Calculated properties

compound & space group & system & functional & remark & result \\
\hline
monoclinic ZrO$_2$ & - & Os on the Zr site (Os$_{\mathrm{Zr}}$), charge +1, spin 3/2, about C1 symmetry, nucleus: Os with 6 O at 1.90 to 2.04 Å, part of the defect and with the most spin & DD-PBE0 on HSE06 geometries & - & net spin within the atom's Voronoi cell 2.093 electrons \\
amorphous indium-gallium oxide (1:5 In:Ga) & - & O atom (neighbours Ga at 1.90 Å (which has 4 O), Ga at 1.93 Å (4 O), Ga at 1.97 Å (4 O); 1.5 Å from the defect) at an O vacancy (charge +2; the missing O was bonded to 3 Ga; nearest metals Ga at 1.4 Å, Ga at 2.2 Å, Ga at 2.4 Å, Ga at 3.4 Å and Ga at 3.5 Å), broadened by 1 eV, energy scale aligned to the experimental peak of ZnO & r2SCAN with half a core hole & such values missed their lab check; a learned potential made the glass; the structure isn't a minimum in HSE06; includes a lasting rearrangement of the glass & O K-edge absorption onset at a cross section of 0.25 Mb 532.67 eV; E$_{centroid}$ (O K-edge XAS, 528–548 eV) 538.91 eV; O K-edge XANES peak energy (peak 1 of 2) 535.6 eV; O K-edge XAS peak position (peak 2 of 2) 545.9 eV \\
dimerized Si(100)-(2×1) with one terminal Si-H bond per dimer atom & - & etch step (*Si)2(*SiH)Si• + IF5(g) → (*Si)2(*SiH)SiF + IF4(g) (the dangling bond taking F from IF5), 1.18 nm² supercell & transition-state theory on HSE06-D3(BJ)//r2SCAN+rVV10 & this method missed its lab check on barriers; semilocal DFT tends to lower or remove radicals' barriers & log10 of the reaction rate per free site in s⁻¹ from the gas phase at 1 Torr and 25 °C 4.0; log10 of the reaction rate per free site in s⁻¹ from the gas phase at 1 Torr and 250 °C 3.3; log10 of the reaction rate per free site in s⁻¹ from the gas phase at 1 Torr and 600 °C 3.1; log₁₀[k(25 °C)/s⁻¹] for reaction from the adsorbed complex 9.7; log₁₀[k(250 °C)/s⁻¹] for reaction from the adsorbed complex 11.2; log₁₀[k(600 °C)/s⁻¹] for reaction from the adsorbed complex 12.1 \\
V atom inserted into amorphous Si$_3$N$_4$ & - & charge state +2, E$_F$ at midgap, averaged over the lowest-energy site of each cell & HSE06 on r2SCAN geometries & not checked against measurements; a learned potential made the glass; the guest binds to a flaw of the glass in some cells & insertion energy relative to an isolated V atom -3.75 eV \\
the reaction CH3C* → CH3* + C* on Al-terminated Ni2Al3(10-11) & - & - & optB88-vdW//rev-vdW-DF2 & not checked against measurements & reaction energy with each species adsorbed separately -0.12 eV \\
W & Im-3m & Ta on W's site next to a vacancy of W, in the lowest form on its migration path & RPBE & the same calculation in PBEsol missed its lab check & defect relaxation volume -3.6 Å^3 \\
Ru(0001), with a quarter layer of O in hcp hollows (2×2) & - & C atom (in CH3Zn; bonded to 3 H and Zn) of reacted ZnMe2 (split into CH3Zn (on Ru) and CH3 (on Ru)), coverage 0.99 per nm² & PBEsol ΔSCF on r2SCAN+rVV10 geometries & not checked against measurements; other products may be lower & ΔBE C 1s + φ (ref. C bonded to 3 H and Zn in gaseous ZnMe2, φ of the adsorbate-free surface) -1.41 eV \\
bare Mo(110) surface & - & F atom (bonded to Ti) of intact adsorbed TiF4, coverage = 0.89/nm2 & r2SCAN ΔSCF on r2SCAN+rVV10 geometries & not checked against measurements & F 1s binding energy shift relative to F bonded to Ti in gas-phase TiF$_4$ (work function of the adsorbate-free surface added) -4.13 eV; F 1s BE shift, initial-state part (adsorbate-free surface WF added, reference: F bonded to Ti in gas-phase TiF$_4$) -1.45 eV; F 1s BE shift due to final-state effects, referenced to F bound to Ti in TiF$_4$ vapor (WF of the adsorbate-free surface added to the BE) -2.68 eV \\
amorphous indium-zinc oxide (1:5 In:Zn) & - & Zn atom (bonded to 4 O at 2.00 to 2.15 Å), no defects, quench #6 & r2SCAN with semicore states & such values missed their lab check; a learned potential made the glass & ⁶⁷Zn C_Q 16.1 MHz \\
a-InGaZnO$_4$ & - & O atom (neighbours Ga at 1.86 Å (which has 4 O), In at 2.06 Å (5 O), In at 2.21 Å (6 O)), quenched structure 8 without defects, reorganized into a lower-energy form, spectrum broadened by 1 eV, energy scale aligned using the measured ZnO peak & LAK with a full core hole on r2SCAN geometries & not checked against measurements; a learned potential made the glass & O K-edge XAS peak cross-section (1st of 3 peaks) 0.83 Mb; σ$_{peak}$ (O K-edge, 2nd of 3 peaks) 1.10 Mb; O K-edge XANES peak cross-section (peak 3 of 3) 0.47 Mb \\
solid Fe(C5H4Br)(C5H5) (C5H4Br has SMILES Brc1ccc[cH-]1) & - & molecular crystal, space group P21/c, Z = 8 in the primitive cell & PBE0-D4//rev-vdW-DF2 & the same calculation in rev-vdW-DF2 missed its lab check on differences between like compounds & sublimation energy at 0 K without ZPE 81.3 kJ mol⁻¹; estimated sublimation enthalpy ΔH$_{sub}$ at 298 K (static ΔE$_{sub}$ − 2RT) 76.4 kJ mol⁻¹; D4 term of the sublimation energy excluding zero-point and thermal effects 86.8 kJ mol⁻¹ \\
Al$_8$SbAs$_7$ & F$\bar{4}$3m & Mg on the Al site (Mg$_{\mathrm{Al}}$), ordered-alloy host, Wyckoff position 16e, coordinated by 3 As and 1 Sb (mean bond length 2.49 Å) & DD-RSH-CAM & - & nearest-neighbour Mg–As distance, charge state 0 2.53 Å; Mg off-site displacement, q = 0 0.12 Å; nearest-neighbour Mg–As distance, charge state -1 2.54 Å; Mg off-site displacement, q = -1 0.10 Å \\
Ge (Fd-3m) substitutionally doped with 1.4×10²¹ cm⁻³ Zn (3.12 at.%) & - & periodic array of neutral dopants, at the undoped r2SCAN lattice, conduction band edge taken at L & r²SCAN & not checked against measurements & SOC-induced change in E$_{VBM}$ − E$_F$ (undoped host, rigid-band approximation, same hole concentration) 0.094 eV \\
quartz (SiO$_2$) & P3$_2$21 & Ge–K complex (Ge$_{\mathrm{Si}}$–K$_{\mathrm{i}}$), charge 0, spin 1/2, about C1 symmetry, nucleus: Ge with 4 O at 1.83 to 1.90 Å, part of the defect and with the most spin & PBEsol on HSE06 geometries & this charge is never the stable one; the isotropic part lacks core polarization & isotropic component of the germanium-73 hyperfine tensor -772 MHz; uniaxial part (A∥ − A$_{iso}$)/2 of the Ge-73 hyperfine tensor -10.8 MHz \\
aqueous reaction H2O2 + H8O6Si4 (SMILES O[Si]1(O)O[SiH2]O[SiH2]O[SiH2]O1) → Si(OH)2(OOH)(OSiH2OSiH2OSiH2OH) & - & 1 molar in pure water, molecules treated as undissociated, explicit solvent omitted & DLPNO-CCSD(T)/CBS//B3LYP-D4 plus ωB97M-V/SMD solvation & checked against only a few measurements & free-energy change ΔG from reactants to products at 25 °C 54.1 kJ mol⁻¹ \\
InP & F-43m & ordered alloy with C on 1 of 8 P sites, neutral In8P7C cell of symmetry F-43m, in shear on (111) along [11-2], other stresses relaxed & r²SCAN & - & d(In–P) of the most stretched bond at shear strain γ = 36.8% 2.810 Å; d(In–P) of the most stretched bond at shear strain γ = 38.5% 2.847 Å \\
monoclinic HfO2 & P21/c & Ir on Hf's site, charge -2, spin 1/2, about C1 symmetry, nucleus: Ir with 4 O at 1.93 to 2.08 Å and 1 Hf at 2.85 Å, part of the defect and with the most spin & DD-PBE0 on HSE06 geometries & transition-metal guests' couplings missed their lab check; this charge is never the stable one; the orbital term is left out, and may be large; the isotropic part lacks core polarization & anisotropic ¹⁹³Ir hyperfine constant b (A∥ = a + 2b) -22.7 MHz \\
B on W's site in amorphous W2C & - & mean over sites & r²SCAN & not checked against measurements; a learned potential made the glass; some hops differ from the host atom's; only 1 site gave a value; sites were chosen for an easy hop of the host's atom & attractive interaction energy with a neighbouring W vacancy (negative if repulsive) -1.29 eV; Q − Q$_{self}$ for the vacancy hop, with W as the self-diffusing atom (barrier difference less binding) 1.72 eV \\
gas-phase dissociative ionization e⁻ + Mg(NH2)(NHtBu) → Mg(NHtBu) + NH2⁺ + 2 e⁻ & - & - & PBE0-D3(BJ)//ωB97X-D3(BJ) & not checked against measurements & thermochemical threshold E$_{th}$(0 K) 14.49 eV \\
bare p(2×2)-reconstructed Si$_{0.5}$Ge$_{0.5}$(100) surface with buckled dimers & - & one impact of a neutral 50 eV Ar atom, incident at 55° from the normal, on a line that passes 0.66 Å from Si 3.0 Å below the top and 1.91 Å from Si 1.8 Å below the top, slab at 0 K, depths below the host's highest atom, negative above it & r2SCAN molecular dynamics & one trajectory, not a mean & instantaneous separation r between the projectile and its nearest neighbour at 26.1 fs 2.38 Å; instantaneous separation r between the projectile and its nearest neighbour at 30.3 fs 2.52 Å; instantaneous separation r between the projectile and its nearest neighbour at 48.3 fs 1.55 Å; instantaneous separation r between the projectile and its nearest neighbour at 66.1 fs 2.40 Å; instantaneous separation r between the projectile and its nearest neighbour at 116.9 fs 2.67 Å; instantaneous separation r between the projectile and its nearest neighbour at 176.5 fs 3.96 Å \\
amorphous indium-zinc oxide (5:1 In:Zn) & - & In atom (bonded to 6 O; to 5 O without the defect; 2.77 Å from the defect) at interstitial H (charge -1; as a hydroxyl; nearest metals In at 2.5 Å, In at 2.6 Å, In at 2.6 Å, In at 2.8 Å and In at 2.9 Å) & HSE06 on r2SCAN geometries & such values missed their lab check, which had only other elements; a learned potential made the glass; it may ionize in a larger cell; metals trap two of the electrons, and in HSE06 such forms are almost never as stable as charge +1; the sign means little, as η is near 1 & ¹¹⁵In quadrupolar coupling constant C_Q 356 MHz \\
Si$_2$Cl$_6$ on the bare platinum (111) surface & - & associative (non-dissociative) adsorption at 0.94 nm⁻² & r2SCAN+rVV10 & at best metastable, as a reacted form is lower in r2SCAN+rVV10 & distortion energy of the surface on adsorption 0.00 eV; distortion energy of the adsorbate, E$_{dist}$,ads 0.08 eV; interaction energy between the deformed adsorbate and the deformed surface -0.99 eV; change in nonlocal dispersion energy on adsorption -0.71 eV \\
cluster of 5 Bi atoms on Al(111) & - & lowest-energy isomer identified, without surface reaction & r2SCAN+rVV10 & this method missed its lab check & cluster binding energy per atom vs. separated adatoms on the surface (positive = bound) -0.11 eV; detachment energy of one atom to an isolated adatom -0.06 eV; binding energy per atom relative to free atoms (positive = bound) 2.74 eV; E$_{frag}$ (3 + 2 atoms, fragments adsorbed) -0.01 eV \\
intermediate of the gas-phase silylation Ir(acac)(cod) + SiH2Cl2 → Ir(SiHCl2)(cod) + Hacac & - & singlet, whose only reacting bonds are the old Ir-O and the new Ir-Si; Hacac: acetylacetone (enol), acac: acetylacetonate, cod: 1,5-cyclooctadiene & ωB97X-D3(BJ) & - & molar entropy at 298 K and 1 bar referenced to the isolated reactants -178.8 J/(mol K); Ir–H bond length (additional bond between the reactants) 1.57 Å; Ir-H Mayer bond order (extra bond between the reactants) 0.85; total Hirshfeld charge of the reactant 1 fragment 0.21 e \\
SiH3 adsorbed on Si-terminated CoSi2(111) precovered with 2.7 (Cp) per nm² & - & 1.49 nm² cell & optB88-vdW//rev-vdW-DF2 & the same calculation in rev-vdW-DF2 missed its lab check on clean surfaces; the search may have missed a lower arrangement of the layer & E$_f$ (vs. SiH$_4$(g), H$_2$(g)) -0.72 eV \\
bare anatase TiO$_2$(001) & - & etch step ClF3(g) → ClF (near the surface, with no covalent bond to it) + 2 F (each on 1 Ti), with the surface's O-O formed, and Ti-O parted (ClF3 breaking its Cl-F bond), surface unit cell of 1.28 nm² & HSE06-D3(BJ)//r2SCAN+rVV10 & not checked against measurements; other bonds change too; the surface is metastable, as it has a lower form & ΔE from the separated reactants to the product -3.42 eV \\
gas-phase dissociative electron attachment e⁻ + MoCpH(CO) → MoCp(CO)⁻ + H & - & - & CCSD(T)//ωB97X-D3(BJ) & not checked against measurements; some of this molecule's thresholds have a large triples correction; a ground state's spin is unsure & thermochemical threshold E$_{th}$(0 K) 1.98 eV \\
gaseous PdCp(NH2) & - & name: amido(cyclopentadienyl)palladium & binary-encounter-Bethe (BEB) theory on G0W0 levels//ωB97X-D3(BJ) & not checked against measurements & electron-impact total ionization cross section (TICS) at 50 eV 21.2 Å²; electron-impact total ionization cross section (TICS) at 70 eV 22.3 Å²; electron-impact total ionization cross section (TICS) at 100 eV 21.7 Å²; electron-impact total ionization cross section (TICS) at 200 eV 17.5 Å²; electron-impact total ionization cross section (TICS) at 500 eV 10.4 Å²; electron-impact total ionization cross section (TICS) at 1000 eV 6.33 Å² \\
an In vacancy near the interface of pseudomorphic In0.5Ga0.5As on InP(001) & - & 3.7 Å into the InP from interface 1, at a site bonded to 4 P & HISS & one site in one model; the defect moves or rebonds away from this site; not converged with the cell's size; the same calculation in HSE06 missed its lab check & disproportionation energy U_eff for 2 D^q → D^(q+1) + D^(q−1), q = 0 0.02 eV; disproportionation energy U_eff for 2 D^q → D^(q+1) + D^(q−1), q = -1 -0.62 eV; disproportionation energy U_eff for 2 D^q → D^(q+1) + D^(q−1), q = -2 0.44 eV \\
reaction ScCp3* → Sc(cyclo[CCHCHCHCH])Cp2* + H* on Al/Sc-terminated Al3Sc(111) precovered with 2.5 (Cp) per nm² & - & 2.03 nm² surface supercell & optB88-vdW//rev-vdW-DF2 & the same calculation in rev-vdW-DF2 missed its lab check on clean surfaces' barriers; the surface itself rearranges; any barrier to entering the layer is left out; only an estimate, as no saddle converged & apparent activation barrier, referenced to the gas-phase reactant -0.32 eV \\
2H-MoS2 & P63/mmc & C on S's site next to W on Mo's site, 2H polytype, at the measured lattice, charge -1, Cs symmetry, local vibrational mode: the 3rd highest of 3 & RPBE & - & harmonic vibrational wavenumber 575 cm⁻¹ \\
Ag(111) + 6.9 N/nm² (adsorbed on the bare surface) & - & reaction 1/2 N2(g) → N(surface), surface unit cell of 0.86 nm² & RPBE//r2SCAN+rVV10 & r2SCAN+rVV10 missed its lab check; a rebuilt layer, which a real surface needn't reach & ΔE$_r$ averaged over coverage from 0 to this value 2.97 eV; mean energy change of the reaction on going from 4.6 nm⁻² to this coverage 2.61 eV \\